Computed values

a-InGaZnO4 (cooling rate 3 K/ps), O atom (bonded to 1 In and 2 Zn at 1.87 to 2.09 Å), defect-free quenched configuration #5; r2SCAN with semicore states (remark: such values missed their lab check; a learned potential made the glass); ¹⁷O quadrupole coupling constant (C_Q) 4.88 MHz
gas-phase oxidative addition of H2 to Pt(CH3)2(CO) to form PtH2(CH3)2(CO); ωB97X-D3(BJ); transition-state entropy at 298 K and 1 bar (relative to the separated reactants, triplet path, step 2 of 2) -95.6 J/(mol K); zero-point contribution to the transition-state enthalpy (relative to the separated reactants, triplet path, step 2 of 2) 3.0 kJ/mol
alpha-Al2O3 [#167], Al-site Mo (Mo_{Al}), chemical potentials referenced to the elemental phases; HSE06 (remark: a hybrid suits this metal reservoir poorly; not checked against measurements); defect formation energy ΔHD,q (q = -1, EF = EV) 11.81 eV; defect formation energy ΔHD,q (q = -2, EF = EV) 19.53 eV; defect formation energy ΔHD,q (q = -3, EF = EV) 27.41 eV
amorphous SiO2 surface with an OH density of 4.1 nm⁻², reaction O-H* + O-Ru(EtCp)* → (O)2Ru* + EtCpH (later ligand exchange; following O-H* + Ru(EtCp)(dmpd) → O-Ru(EtCp)* + Hdmpd; the grafted Ru is bonded to one O and one OH of the surface; dmpd = 2,4-dimethylpentadienyl), 1.45 nm² slab cell; transition-state theory on HSE06-D3(BJ)//r2SCAN+rVV10 (remark: r2SCAN+rVV10 missed its lab check on barriers; a spin crossing wasn't calculated; may be largely strain; one patch of a glass that a learned potential made; the products lie above the transition state); base-10 logarithm of the barrier-crossing rate constant in s⁻¹ at 100 °C -2.1; base-10 logarithm of the barrier-crossing rate constant in s⁻¹ at 200 °C 1.0; base-10 logarithm of the barrier-crossing rate constant in s⁻¹ at 300 °C 3.1; base-10 logarithm of the barrier-crossing rate constant in s⁻¹ at 400 °C 4.5